{"formula": "Ba3Gd2Te2O12", "sg": "Pn-3m, No. 224", "case": "temperature: 300", "xc": "Boltzmann equation in PET-OMat, on a structure that the potential relaxed and DFT didn't", "relative weight of the Wigner coherence term in κ_lat at 300 K (BTE with an ML interatomic potential) [%]": 15.22, "4ph share of the total scattering rate of heat-carrying phonons at 300 K (phonon BTE with an ML potential) [%]": 9.2, "mean free path above which phonons carry half of the heat at 300 K (Boltzmann transport, machine-learned potential) [nm]": 18.9, "lattice thermal conductivity κ_a at 300 K (Boltzmann transport, ML potential) [W/(m·K)]": 2.61, "κ_ph,b (300 K, MLIP + BTE) [W/(m·K)]": 2.61, "κ_L,c(300 K) from MLIP + phonon BTE [W/(m·K)]": 2.61}
{"formula": "LiZnGaSb2", "sg": "P-4m2, No. 115", "case": "temperature: 300", "xc": "Boltzmann equation in PET-MAD, on a structure that the potential relaxed and DFT didn't", "relative weight of the Wigner coherence term in κ_lat at 300 K (BTE with an ML interatomic potential) [%]": 1.45, "4ph share of the total scattering rate of heat-carrying phonons at 300 K (phonon BTE with an ML potential) [%]": 20.4, "mean free path above which phonons carry half of the heat at 300 K (Boltzmann transport, machine-learned potential) [nm]": 29.7, "lattice thermal conductivity κ_a at 300 K (Boltzmann transport, ML potential) [W/(m·K)]": 5.30, "κ_ph,b (300 K, MLIP + BTE) [W/(m·K)]": 5.30, "κ_L,c(300 K) from MLIP + phonon BTE [W/(m·K)]": 4.99}
{"formula": "yttrium oxyfluoride", "sg": "P4/nmm, No. 129", "case": "temperature: 300, grain: 20", "xc": "Boltzmann equation in PET-MAD, on a structure that the potential relaxed and DFT didn't", "relative weight of the Wigner coherence term in κ_lat at 300 K (BTE with an ML interatomic potential) [%]": 9.00, "4ph share of the total scattering rate of heat-carrying phonons at 300 K (phonon BTE with an ML potential) [%]": 8.0, "mean free path above which phonons carry half of the heat at 300 K (Boltzmann transport, machine-learned potential) [nm]": 4.2, "lattice thermal conductivity κ_a at 300 K (Boltzmann transport, ML potential) [W/(m·K)]": 7.02, "κ_ph,b (300 K, MLIP + BTE) [W/(m·K)]": 7.02, "κ_L,c(300 K) from MLIP + phonon BTE [W/(m·K)]": 3.87}
{"formula": "barium zinc tungstate", "sg": "Fm-3m, No. 225", "case": "temperature: 300", "xc": "Boltzmann equation in PET-MAD, on a structure that the potential relaxed and DFT didn't", "relative weight of the Wigner coherence term in κ_lat at 300 K (BTE with an ML interatomic potential) [%]": 7.74, "4ph share of the total scattering rate of heat-carrying phonons at 300 K (phonon BTE with an ML potential) [%]": 11.3, "mean free path above which phonons carry half of the heat at 300 K (Boltzmann transport, machine-learned potential) [nm]": 10.7, "lattice thermal conductivity κ_a at 300 K (Boltzmann transport, ML potential) [W/(m·K)]": 4.66, "κ_ph,b (300 K, MLIP + BTE) [W/(m·K)]": 4.66, "κ_L,c(300 K) from MLIP + phonon BTE [W/(m·K)]": 4.66}
{"formula": "Sr2BiI", "sg": "R-3m, No. 166", "case": "temperature: 300", "xc": "Boltzmann equation in PET-MAD, on a structure that the potential relaxed and DFT didn't", "relative weight of the Wigner coherence term in κ_lat at 300 K (BTE with an ML interatomic potential) [%]": 10.32, "4ph share of the total scattering rate of heat-carrying phonons at 300 K (phonon BTE with an ML potential) [%]": 24.7, "mean free path above which phonons carry half of the heat at 300 K (Boltzmann transport, machine-learned potential) [nm]": 7.4, "lattice thermal conductivity κ_a at 300 K (Boltzmann transport, ML potential) [W/(m·K)]": 0.60, "κ_ph,b (300 K, MLIP + BTE) [W/(m·K)]": 0.60, "κ_L,c(300 K) from MLIP + phonon BTE [W/(m·K)]": 0.56}
{"formula": "magnesium metavanadate", "sg": "C2/m, No. 12", "case": "temperature: 300", "xc": "Boltzmann equation in PET-MAD, on a structure that the potential relaxed and DFT didn't", "relative weight of the Wigner coherence term in κ_lat at 300 K (BTE with an ML interatomic potential) [%]": 12.33, "4ph share of the total scattering rate of heat-carrying phonons at 300 K (phonon BTE with an ML potential) [%]": 9.8, "mean free path above which phonons carry half of the heat at 300 K (Boltzmann transport, machine-learned potential) [nm]": 5.1, "lattice thermal conductivity κ_a at 300 K (Boltzmann transport, ML potential) [W/(m·K)]": 4.05, "κ_ph,b (300 K, MLIP + BTE) [W/(m·K)]": 6.21, "κ_L,c(300 K) from MLIP + phonon BTE [W/(m·K)]": 3.98}
{"formula": "CuPd3O4", "sg": "Pmna", "case": "temperature: 300", "xc": "Boltzmann equation in PET-MAD, on a structure that the potential relaxed and DFT didn't", "relative weight of the Wigner coherence term in κ_lat at 300 K (BTE with an ML interatomic potential) [%]": 0.93, "4ph share of the total scattering rate of heat-carrying phonons at 300 K (phonon BTE with an ML potential) [%]": 7.0, "mean free path above which phonons carry half of the heat at 300 K (Boltzmann transport, machine-learned potential) [nm]": 110.6, "lattice thermal conductivity κ_a at 300 K (Boltzmann transport, ML potential) [W/(m·K)]": 38.24, "κ_ph,b (300 K, MLIP + BTE) [W/(m·K)]": 30.71, "κ_L,c(300 K) from MLIP + phonon BTE [W/(m·K)]": 39.95}
{"formula": "CuHg2InTe4", "sg": "I-4, No. 82", "case": "temperature: 300", "xc": "Boltzmann equation in PET-MAD, on a structure that the potential relaxed and DFT didn't", "relative weight of the Wigner coherence term in κ_lat at 300 K (BTE with an ML interatomic potential) [%]": 4.86, "4ph share of the total scattering rate of heat-carrying phonons at 300 K (phonon BTE with an ML potential) [%]": 27.8, "mean free path above which phonons carry half of the heat at 300 K (Boltzmann transport, machine-learned potential) [nm]": 153.6, "lattice thermal conductivity κ_a at 300 K (Boltzmann transport, ML potential) [W/(m·K)]": 1.37, "κ_ph,b (300 K, MLIP + BTE) [W/(m·K)]": 1.37, "κ_L,c(300 K) from MLIP + phonon BTE [W/(m·K)]": 1.45}